r2SCAN molecular dynamics run on amorphous HfO2 with 6.7 OH per nm², then modified (added HCl: 5.0 per nm²), recoil ejection of HfCl2 from the surface, outward-normal kick to the whole HfCl₂ group, 4 Hf-O and 1 Hf-Cl bonds to the surface, Hf 1.85 Å below the highest atom, 1.19 nm² cell, 0 K (remark: not checked against measurements; may be off, as the trajectory didn't conserve energy well; a learned potential made the glass) finished: outward kinetic energy left to the HfCl3(OH) once it has escaped (estimated after a recoil of 7.127 eV) = 0.15 eV